DFT results

According to DFT (r2SCAN), rhombohedral Zr₂LaCaO₆ in #155 has a formation energy of -3.49 eV/atom.

At the hybrid DFT (HSE06) level, rhombohedral PbCd₄Te₅ in #160 shows a formation energy of -0.52 eV/atom.

According to SevenNet-0 (machine-learned potential), tetragonal Pt₅AgTa₂ in #123 has a formation energy of -0.56 eV/atom.

According to PET-MAD-S 1.6 (machine-learned potential), monoclinic HgCu₂SiSeS₃ in #8 has a formation energy of -0.47 eV/atom.

At the PET-OMAD-S (machine-learned potential) level, tetragonal Pb₂CdSeTe₂ in #119 shows a formation energy of -0.23 eV/atom.

At the PET-OMat-S (machine-learned potential) level, tetragonal GaPt₈ in #139 shows a formation energy of -0.19 eV/atom.

At the rev-vdW-DF2 level, monoclinic TiSn₂Te₆ in #12 shows a formation energy of -0.29 eV/atom.

At the hybrid DFT (HSE06) level, cubic TaTl₃S₄ in #217 shows a formation energy of -0.74 eV/atom.

At the DFT-PBEsol level, triclinic Al₂Cd₂ZnS₆ in #1 shows a formation energy of -0.85 eV/atom.

At the WC level, tetragonal ZnPt₂Fe in #123 (remark: doubtful: it includes the strain energy of another functional's geometry) shows a formation energy of -0.42 eV/atom.

According to RPA@r2SCAN, rhombohedral aluminum monotelluride in #160 has a formation energy of -0.56 eV/atom.

According to BLYP, SrHfP2O8 in P-3 has a formation energy of -2.94 eV/atom.

According to DFT (r2SCAN), tetragonal PbAlRe in #107 has a formation energy of 0.35 eV/atom.

According to DFT (LDA), monoclinic AgCu₃Br₄Cl₄ in #12 (remark: doubtful) has a formation energy of -0.63 eV/atom.

According to r2SCAN+rVV10, rhombohedral PbLu₂I₂ in #166 has a formation energy of -1.26 eV/atom.

According to N12, tetragonal GaScCu₂Se₄ in #121 has a formation energy of -0.65 eV/atom.

At the hybrid DFT (HSE06) level, W6PtAg in Pm-3 (remark: doubtful: it includes the strain energy of another functional's geometry) shows a formation energy of 0.37 eV/atom.

According to hybrid DFT (HSE06), rhombohedral Bi₆Ag₃Pt₂Ni in #148 has a formation energy of -0.15 eV/atom.

At the DFT-PBEsol level, orthorhombic Pb₂Fe in #69 shows a formation energy of 0.30 eV/atom.

According to DFT-PBEsol, tetragonal ZnSr₂Ba in #123 has a formation energy of -0.06 eV/atom.

According to r2SCAN+rVV10, trigonal Pt₂ZrS₂Se₄ in #156 (remark: doubtful: it includes the strain energy of another functional's geometry) has a formation energy of -0.87 eV/atom.

According to MS0, cubic CuSc₃O in #221 has a formation energy of -1.34 eV/atom.

At the AM05 level, tetragonal Al₂Mg₆Sr in #123 shows a formation energy of -0.04 eV/atom.

At the r2SCAN+D3(BJ)-ATM level, MgLu2HfO6 in R-3 shows a formation energy of -3.59 eV/atom.